| compound | symmetry | method | bulk elastic modulus [GPa] |
|---|---|---|---|
| Hf₂FeCu | Fm3̄m | DFT (PBEsol) | 161 |
| Sc₂Cu₄AlGa₅ | Cmmm | PET-OMat-S (machine-learned potential) | 94 |
| B82-Zr₂Al | P6₃/mmc | rev-vdW-DF2 | 105 |
| V₂Au | Fmmm | HSE06 hybrid DFT | 204 |